AlH(CH3)2 adsorbate on the Al-terminated θ-CuAl2(001) surface carrying 2.2 hfac nm⁻², 1.83 nm² cell, hfac: hexafluoroacetylacetonate
functional: RPBE//rev-vdW-DF2
remark: the same calculation in rev-vdW-DF2 missed its lab check on clean surfaces; the layer rearranges into a lower form than its reference; the search may have missed a lower arrangement of the layer; the clean surface's cell may differ in width
coverage-induced change in adsorption energy from the clean surface (positive if weaker): 0.63 eV

reaction (CH3)2NNH2* → N(CH3)2* + NH2* on Ru(0001) precovered with 1.9 (MeCp) per nm², 1.59 nm² of surface per periodic cell
functional: harmonic transition-state theory on optB88-vdW//rev-vdW-DF2
remark: the same calculation in rev-vdW-DF2 missed its lab check on clean surfaces' barriers; any barrier to entering the layer is left out; may be too fast, as any rise to the separated fragments isn't counted
log10 of the probability of reaction per impinging gas molecule at 300 °C, provided the layer does not block it: 0.0